First-principles data

According to r²SCAN, an O atom (bonded to 2 In and 2 Zn; 3.75 Å from the defect) at interstitial H (charge -1; as a hydroxyl; nearest metals Ga at 2.3 Å, Ga at 2.4 Å, In at 2.8 Å, In at 2.8 Å and Zn at 2.9 Å) in amorphous In-Ga-Zn oxide (In:Ga:Zn = 1:1:2) (remark: such values missed their lab check; a learned potential made the glass; it may ionize in a larger cell; metals trap two of the electrons, and in HSE06 such forms are almost never as stable as charge +1; includes a lasting rearrangement of the glass) has a NQCC C_Q for ¹⁷O of 2.69 MHz and an EFG asymmetry parameter η of 0.03.
According to rev-vdW-DF2, HCOOH* → HCO* + OH* on the Rh(111) surface with 1.3 (Cp) nm⁻² preadsorbed (1.57 nm² cell) (remark: this method missed its lab check on clean surfaces' barriers; the clean surface's cell may differ in width) has a difference in gas-referenced transition-state energy between the covered and clean surfaces (covered − clean) of -0.18 eV.
According to rev-vdW-DF2//r²SCAN+rVV10, the reaction GaCl3(N2H4)* + N2H4(g) → GaCl3(N2H4)2* at a top Ga atom (originally bonded to 3 O) on β-Ga₂O₃ (010), clean surface (1.37 nm² cell) (remark: not checked against measurements; a state may be metastable; the surface is metastable, as it has a lower form) has a reaction energy of the ligand uptake step of -1.15 eV.
According to LDA, orthorhombic Pca2_1 HfO₂:Sr (3.12% of cation sites) with compensating vacancies on 1.56% and additional uncompensated vacancies on 3.12% of the O sites (stress-free, one quasi-random Hf31SrO61 cell, uniform polarization reversal with the polar and spacer layers swapping roles) (remark: not checked against measurements) has a polarisation switching barrier of 69.3 meV per formula unit, an energy difference between the reversed and initial states at fixed dopant positions of 34.5 meV per formula unit and a Ps = ΔP/2 along the c axis of 51.3 μC/cm².
According to G0W0@ωB97X-D3(BJ)//ωB97X-D3(BJ), gaseous Hf(NCO)4 (name: tetrakis(isocyanato)hafnium) (remark: not checked against measurements) has a binding energy of occupied level 7 counted down from the HOMO, degenerate levels counted once of 18.1 eV, a binding energy of occupied level 8 counted down from the HOMO, degenerate levels counted once of 18.4 eV, a binding energy of occupied level 9 counted down from the HOMO, degenerate levels counted once of 28.9 eV and a binding energy of occupied level 10 counted down from the HOMO, degenerate levels counted once of 34.3 eV.
According to r²SCAN, a platinum atom occupying a lead lattice site (PtPb) in ordered PbZr₀.₅Ti₀.₅O₃ (space group R3m, no. 160) (on the 3a site with 9 O neighbours at a mean 2.77 Å) has a r_min(Pt–O), charge state q = +4 of 1.94 Å, a Pt dopant offset from the lattice site at q = +4 of 1.60 Å, a r_min(Pt–O), charge state q = +3 of 1.94 Å, a Pt dopant offset from the lattice site at q = +3 of 1.68 Å, a r_min(Pt–O), charge state q = +2 of 2.02 Å and a Pt dopant offset from the lattice site at q = +2 of 1.90 Å.
At the ωB97M-V/C-PCM//B3LYP-D4 level, the aqueous cleavage of the Si-O bond of Si(OH)2-O in the ring Si(OH)2O(SiH2O) (a cluster model of strained SiO2) by OH⁻ with N(CH3)4⁺ (3 further explicit waters, etchant at 1 mol/L, its parts already together, associative path) (remark: this method missed its lab check) shows a Δ‡G at 25 °C (greatest increase from the reactants or any preceding local minimum) of 40.5 kJ/mol and a log10 of the Eyring rate constant per bond (s⁻¹) at 25 °C and 1 M preassociated etchant of 5.7.
At the ωB97X-D3(BJ) level, the transition state of the gas-phase ligand exchange RhCl3 + Si(CH3)3(N(CH3)2) → Rh(N(CH3)2)Cl2 + SiCl(CH3)3 (singlet path) shows a magnitude of the imaginary wavenumber of 74 cm^-1, a Rh–C bond length (additional bond between the reactants) of 2.33 Å, a MBO(Rh–C) for the additional bond between reactants 1 and 2 of 0.19, a Rh–H bond length (additional bond between the reactants) of 1.91 Å, a MBO(Rh–H) for the additional bond between reactants 1 and 2 of 0.22 and a total Hirshfeld charge of the reactant 1 fragment of -0.27 e.
According to PBEsol ΔSCF on r²SCAN+rVV10 geometries, a C atom (bonded to 3 H and C) of intact adsorbed RuCpEt(CO)2 on clean (100) surface of TiN (coverage 0.86 per nm²) (remark: its lab check passed, but had no case like this; the hole is probably overscreened in this small cell) has a binding energy of the C 1s photoemission line (zero at the Fermi level, calibrated using one measured line) of 285.41 eV.
At the r²SCAN level, GaP (F-43m) with Sn on 6.25% of the Ga sites (1.5×10²¹ cm⁻³) (periodic array of neutral dopants, at the undoped r2SCAN lattice) (remark: not checked against measurements; rough, as the carriers share unlike valleys) shows a mean lattice strain Δa/a on cell relaxation of 0.507 %, a ratio of linear lattice strain to dopant concentration, ε/N of 3.28 Å³ and a theoretical strain-induced band-gap shift (dopant lattice strain only) of 0.025 eV.
At the ωB97M-V/SMD//B3LYP-D4 level, the first transition state in the aqueous oxidation of the Si-C bond of Si(OSiH3)(OH)2-CH3 (a cluster model of a low-k organosilicate) by peracetic acid (3 further explicit waters, etchant at 1 mol/L, multistep oxidation; at this point: Si-O forms and 4 H transfers) shows a Wiberg index of the scissile Si–C bond to the leaving group of 0.80, an IAO net charge q(Si) of the central atom of 1.78 e, a charge of the departing C atom in the intrinsic atomic orbital basis of -0.92 e and a WBI(Si–O, forming) of 0.20.
At the DD-PBE0 on HSE06 geometries level, a tungsten–aluminum defect pair (WHf–AlZr) in ordered Hf₀.₅Zr₀.₅O₂ (space group Pc, no. 7) (polar orthorhombic phase, Hf and Zr in alternate (001) planes, charge -3, spin 1, about C1 symmetry, nucleus: Hf with 7 O at 2.07 to 2.22 Å, 3.31 Å from the atom with the most spin) (remark: hardly checked against measurements for such a metal; the isotropic part lacks core polarization) shows a Hf-177 isotropic HFCC of 5.28 MHz and an axial part (A∥ − A_iso)/2 of the ¹⁷⁷Hf hyperfine tensor of 0.44 MHz.
At the r²SCAN on r²SCAN+rVV10 geometries level, a C atom (bonded to 3 H and C; one of 4 alike) of intact adsorbed Si(OEt)4 on distorted cubic TaN(100) without adsorbates (coverage 0.65 per nm²) (remark: the thin slab distorts; the surface is metastable, as it has a lower form; the hole is probably overscreened in this small cell) shows a Bader atomic charge q(C) in the core-hole final state, hole charge counted of -1.12 e and a change in adsorbate Bader electron population from the ground state to the core-hole state (overestimates electron transfer) of 0.47.
According to LC-ωPBE, a three-Ga-backed As dangling-bond trap near the HfO₂-on-GaAs(110) interface (1.2 Å into the GaAs from interface 2, the lower (110) face of GaAs against HfO2, total charge 0, reaction: As• + H2O → As-OH + H) (remark: one path at one site in one model; the released atom ends up bonded, not free; an end point may not be fully relaxed; the path dips below its start; not checked against measurements) has an initial-state energy on the reaction path, measured from the bare neutral dangling bond and isolated H₂O of -0.46 eV.
At the HSE level, Bi on Si's site next to interstitial Si in diamond cubic Si (space group Fd-3m) (net spin 0 μB at charge +1 and 1 μB at charge 0, in a metastable form at charge +1) (remark: it has rearranged away from the named sites; such values missed their lab check) shows an energy released on relaxing charge state +1 from the equilibrium geometry of charge state 0 to its own of 0.03 eV, a Huang–Rhys factor S for relaxation in charge state +1 from the geometry of charge state 0 of 3.0, an effective phonon energy ħΩ in charge state +1, along the +1/0 configuration coordinate of 12 meV, an energy released on relaxing charge state 0 from the equilibrium geometry of charge state +1 to its own of 0.04 eV, a Huang–Rhys factor S for relaxation in charge state 0 from the geometry of charge state +1 of 3.1 and an effective phonon energy ħΩ in charge state 0, along the +1/0 configuration coordinate of 12 meV.
At the LDA level, rocksalt MgO with 1 Sc_Mg and 1 N_O per 16 f.u. (lowest arrangement found, stress-free, space group I4mm, pseudocubic axes a ≤ b ≤ c) (remark: the same calculation in r2SCAN+rVV10 missed its lab check) shows a wavenumber of the soft transverse optical phonon polarised along a of 396 cm^-1, a soft-mode frequency along the b axis of 396 cm^-1, a frequency of the c-polarised soft phonon of 370 cm^-1, a soft-mode share of the a-axis lattice permittivity of 0.47, a fraction of the b-axis ionic permittivity due to the soft mode of 0.47 and a proportion of the ionic dielectric response along c arising from the soft phonon of 0.23.
At the r²SCAN level, osmium diffusion via vacancies in tungsten silicide (space group I4/mmm, no. 139) (on W's site, paired with a vacancy of W) (remark: this method missed its lab check; may not be converged with the cell's size; an upper bound) shows an Ea for diffusion at constant cv of 6.76 eV.
According to rev-vdW-DF2, the reaction SiH3CH3* → CH3* + SiH3* on Ni-terminated δ-Ni2Si(100) (axes b < a < c) precovered with 5.7 Cl per nm² (1.05 nm² cell) (remark: the layer rearranges into a higher form than its reference, and a lower one may exist; the barrier may be too low, as DFT didn't follow the whole path) has a C-Si separation at the saddle point for the dissociating bond of 2.14 Å, a ν_imag of the transition state (magnitude, slab frozen) of 65 cm^-1, a Q_ads^TS (Bader, net) of 0.15 e and a zero-point vibrational energy correction to the forward reaction barrier of 0.00 eV.
At the r²SCAN level, cleavage fracture on (110) planes in RuTi (space group Pm3̄m, no. 221) (remark: this method missed its lab check; leaves out plastic flow and lattice trapping) shows a minimum Griffith mode-I fracture toughness over crack-front directions of 1.32 MPa m^0.5 and a Griffith K_Ic for the toughest crack-front direction of 1.39 MPa m^0.5.
At the HSE06 ΔSCF on r²SCAN geometries level, a vacancy–tellurium defect pair (VP–TeP) in zinc-blende gallium(III) phosphide (charge +2, atom: Ga with 2 P at 2.41 Å, 1 Ga at 2.80 Å and 1 Te at 2.82 Å, 1.8 Å from the defect) (remark: such values missed their lab check, which had only other elements; one k-point can split like atoms by about 0.3 eV) shows a Ga 2p core-electron binding energy shift (ΔCEBE) relative to the pristine lattice of 0.57 eV.
According to PBEsol on HSE06 geometries, a Si dangling bond (backed by three O) with As in place of the Si (charge 0; 4.7 Å into the amorphous SiO2 from the interface at the Si face (0001) of 4H-SiC; nearest its centre are As at 0.0 Å, O at 1.7 Å and O at 1.8 Å) in a stack of SiO₂ on the (0001) and (000-1) surfaces of 4H-SiC (remark: atoms' shifts narrowly missed their lab check; one small model of the interface) has a defect-induced O 1s BE shift in the initial-state approximation (one atom, 3.7 Å from the defect center) of 0.02 eV, a defect-induced initial-state Si 2p binding-energy shift averaged over 2 atoms 3.9 Å from the defect center of 0.02 eV and a defect-induced Si 2p BE shift in the initial-state approximation (one atom, 4.0 Å from the defect center) of 0.03 eV.
According to HSE06 on r²SCAN geometries, an In atom (bonded to 6 O and 1 H; to 6 O without the defect; 2.30 Å from the defect) at interstitial H (charge -1; as H on metal; nearest metals Ga at 1.8 Å, In at 2.1 Å, In at 2.3 Å, In at 3.0 Å and Ga at 3.3 Å) in amorphous oxide of In and Ga in the atomic ratio 1:1 (remark: such values missed their lab check, which had only other elements; a learned potential made the glass; usually not the lowest form at this charge) has a C_Q(¹¹⁵In) of -204 MHz.
According to RPBE//rev-vdW-DF2, NiCp(NO) adsorbed on Al-terminated Ni2Al3(10-11) (remark: the same calculation in rev-vdW-DF2 missed its lab check on binding energies; some starts fell apart, so it may be short-lived) has a harmonic Gibbs free energy of adsorption at 10 Pa and 200 °C of -0.61 eV, a harmonic Gibbs free energy of adsorption at 10 Pa and 300 °C of -0.34 eV and a harmonic Gibbs free energy of adsorption at 10 Pa and 400 °C of -0.07 eV.
According to RPBE//rev-vdW-DF2, the reaction OH* → H* + O* on Hf/N-terminated HfN(100) (remark: the barrier may be too low, as DFT didn't follow the whole path) has an Ea from the adsorbed reactant of 1.52 eV.